DFT results

Task: estimate the r²SCAN molecular dynamics result for the recoil ejection of Cl from the surface of Cl/Al(111) at a coverage of 10.9 atoms/nm² (kick along the outward normal to the Cl atom, which has 1 Cl-Al bond to the surface and is outermost, 0.83 nm² cell at 0 K) (remark: this method missed its lab check on differences between elements' cohesive energies).
Answer: threshold recoil energy 6.55 eV and ratio of the threshold recoil energy to the frozen-atom removal energy 1.31

Task: estimate the HSE06 on r²SCAN+rVV10 geometries result for (Sr, Si) co-doped layered hexagonal GaN with 4.17% Sr and 4.17% Si on the cation sites, layers held flat (stress-free, one quasi-random Ga44Sr2Si2N48 cell) (remark: this method missed its lab check).
Answer: calculated band gap (counting any defect levels) 2.57 eV

Task: estimate the hybrid DFT (HSE06) result for the Ir<sub>Zn</sub> defect in MgZn<sub>3</sub>Se<sub>4</sub> (space group P-43m, cubic) (an ordered alloy) (remark: spin-orbit coupling matters here, and is left out; less sure for a partly filled d or f shell; a charge may not be stable; the host's gap may be too narrow).
Answer: transition level above valence band (+2/+1) 0.26 eV and transition level below conduction band (+2/+1) 2.38 eV

Q: What does HSE06 on r²SCAN+rVV10 geometries give for monoclinic (P21/c) ZrO2 with Lu on 6.25% of the cation sites and compensating vacancies on 1.56% of the O sites (clamped to the polar phase's (001) plane at -2% biaxial strain, in its own lowest orientation, one quasi-random Zr30Lu2O63 cell) (remark: not checked against measurements)?
A: The highest filled level relative to the polar Pca21 film's (aligned at the anions) is -0.16 eV and the lowest empty level relative to the polar Pca21 film's (aligned at the anions) is 0.10 eV.

Task: estimate the rev-vdW-DF2 result for the band of the rock of SiH2 bonded to C and Ge (mixed with the rock of CH3 bonded to Si; one mode per cell) at the reacting site after the step SiH3CH3(g) → SiH2CH3* + H* (at the two atoms of one dimer (bare Ge and bare Ge)) on (2×1) Si(001) with H termination everywhere else (2.4 nm² cell) (remark: not checked against measurements; the product may have lower forms).
Answer: infrared intensity (per cell, field normal to the surface) 1.6 km/mol

Task: estimate the r²SCAN molecular dynamics result for one impact of a neutral 25 eV Ar atom on fluorinated monoclinic HfO2(-111), with 18.3 F per nm², after adding 3.1 HF per nm² (incident along the normal, on a line that passes 1.60 Å from F 2.5 Å below the top and 0.76 Å from F 3.6 Å below the top, slab at 0 K, depths below the host's highest atom, negative above it) (remark: one trajectory, not a mean).
Answer: depth of the projectile (at 36.8 fs) 1.38 Å, depth of the projectile (at 43 fs) 1.99 Å, depth of the projectile (at 48.4 fs) 2.41 Å, depth of the projectile (at 88.4 fs) 3.45 Å, depth of the projectile (at 185.9 fs) 2.34 Å and depth of the projectile (at 286.4 fs) -0.60 Å

Task: estimate the PBEsol on r²SCAN geometries result for the Pt<sub>Al</sub> defect in niobium trialuminide (NbAl<sub>3</sub>) (space group I4/mmm, tetragonal) (the lowest of the inequivalent sites, rich limits set by the pure elements or spontaneous vacancies, ignoring other compounds) (remark: not checked against measurements).
Answer: solution energy (Nb-rich, Pt from bulk Pt) -1.24 eV and solution energy (Al-rich, Pt from bulk Pt) -0.68 eV

Task: estimate the B3LYP-D4/C-PCM result for aqueous Si(CH3)2-O in the ring Si(CH3)2O(SiH2O)3 (before any attack on the bond shown by the dash).
Answer: Si-O distance (bond to the leaving group) 1.656 Å